First-principles data

amorphous Si55C35H10 at 2.130 g/cm³ was studied in r²SCAN with HSE06's shift (remark: a learned potential made the glass; this method failed a lab check: refractive index), where its refractive index at 633 nm equals 2.859.
Within r²SCAN with HSE06's shift, a-Ga₂O₃-ZnO (molar ratio 42.9:57.1) (remark: a learned potential made the glass) is found to have a refractive index at 633 nm of 1.913.